Simulation summary

[r2SCAN meta-GGA] TlPuHF6 (P1): net moment = 0.44 μB/atom